Calculated properties

compound & space group & case & functional & remark & result \\
\hline
O_i defect in amorphous In-Ga-Zn oxide, cation ratio In:Ga:Zn = 1:3:2 & - & site with a peroxide configuration at q = 0, O–Ga = 1.87 Å and O–Zn = 2.03 Å on one O, O–Zn = 2.13 Å and O–In = 2.20 Å on the other & r2SCAN meta-GGA & a learned potential made the glass; not checked against measurements, and a related check on crystals missed; a single hole may be bound too weakly; one site in one model; includes a lasting rearrangement of the glass & U_eff -0.51 eV \\
an O vacancy in a stack of amorphous HfO2 between TiN(001) electrodes with 5.2 more O per nm² & - & 4.2 Å from the electrode's outer plane at interface 1, in the amorphous HfO2, at a site bonded to 4 Hf, 8.6×10¹³ per cm² & LAK & one site in one model; includes a wider rearrangement of the stack; not checked against measurements & formation energy with the electron reservoir at the electrode Fermi level and O2 molecules as the atomic reservoir 3.87 eV; energy change for transferring the O from this site into the electrode in place of an inner N, which shifts towards or into the interface (negative when favourable) 4.49 eV; energy to move O from this site to the nearer interface (negative if favorable) 2.07 eV \\
clean (111) surface of silicon in its 2×2 adatom reconstruction & - & reaction GeH4(g) → GeH3* + H* (dissociative adsorption; GeH3 goes to the Si adatom and H to the Si rest atom) at an adatom and the nearest rest atom (bare Si and bare Si), 1.54 nm² supercell & transition-state theory on rev-vdW-DF2//r²SCAN+rVV10 & r2SCAN+rVV10 missed its lab check on barriers & log10(rate/s⁻¹) per free site from the gas at 1 Torr, 400 °C 0.0; log10(rate/s⁻¹) per free site from the gas at 1 Torr, 600 °C 1.0; log10(rate/s⁻¹) per free site from the gas at 1 Torr, 800 °C 1.6; log10(rate/s⁻¹) per free site from the gas at 1 Torr, 1000 °C 2.1; log10 k_ads→TS (k in s⁻¹) at 400 °C 6.5; log10 k_ads→TS (k in s⁻¹) at 600 °C 7.7 \\
GaN (wurtzite), Gd content 16.7% of cation sites & - & (0001)-oriented film at 0% biaxial strain, single Ga40Gd8N48 special quasirandom structure, monodomain & r²SCAN+rVV10 & not checked against measurements & e33 1.20 C/m²; e31 -0.56 C/m²; e15 -0.36 C/m²; e31,f -1.03 C/m² \\
rutile TiO2 supercell (8 formula units) with 1 Bi and 1 Ta substituting for Ti atoms & - & lowest in energy of the arrangements tried, relaxed to σij = 0, Cm space group & DD-PBE0 on r²SCAN+rVV10 geometries & not checked against measurements & calculated bandgap energy 2.55 eV \\
α-cristobalite SiO2(101) surface with a single-silanol density of 4.9 nm⁻² & - & reaction O-InMe2* + NH3 → O-InMe(NH2)* + CH4 (co-reactant's ligand exchange; following O-H* + InMe3 → O-InMe2* + CH4; the grafted In is bonded to one O and one OH of the surface), 1.63 nm² supercell & transition-state theory on RPBE//r²SCAN+rVV10 & r2SCAN+rVV10 missed its lab check on barriers & log10(rate/s⁻¹) per free site from the gas at 1 Torr, 100 °C -7.1; log10(rate/s⁻¹) per free site from the gas at 1 Torr, 200 °C -5.1; log10(rate/s⁻¹) per free site from the gas at 1 Torr, 300 °C -3.8; log10(rate/s⁻¹) per free site from the gas at 1 Torr, 400 °C -2.9; log10 k_ads→TS (k in s⁻¹) at 100 °C -4.2; log10 k_ads→TS (k in s⁻¹) at 200 °C -0.9 \\
elementary step Ta(NH)F3* → Ta(NH)F2* + F* on the N-terminated (10-11) surface of ε-phase TaN & - & - & RPBE//rev-vdW-DF2 & an earlier saddle may be higher & Ea from the adsorbed reactant 0.62 eV \\
Ru & P63/mmc, no. 194 & step running along [1-210] that results from misorientation towards (10-10) on the (10-11) surface, one-layer step derived from non-reconstructed vicinal (30-32), 13.4 Å terraces capped by a narrowly spaced plane pair, second most energetically favorable edge termination at the PBEsol level, its lowest-coordination site being Ru with 6 nearest neighbors & r²SCAN+rVV10 on rescaled PBEsol geometries & this method missed its lab check; run without spin, though a magnetic state lies lower; depends on the convention for the terraces' area, here their perpendicular projection & ledge formation energy per edge repeat unit 807 meV; step formation energy β per unit length 298.8 meV/Å \\